Calculated properties

With rev-vdW-DF2, we obtain for the band of the Si-O stretch of OH bonded to Si (mixed with the bend of OH bonded to Si; motion of the slab's own bonds; 6 modes per cell) at the reacting site before the step O-H* + HfCp2Me2 → O-Hf(C5H5)2Me* + CH4 on α-cristobalite SiO2(101) with 4.9 single silanols per nm² (1.6 nm² cell) (remark: such values missed their lab check in r2SCAN+rVV10) an intensity-weighted band center in the harmonic approximation of 894 cm-1.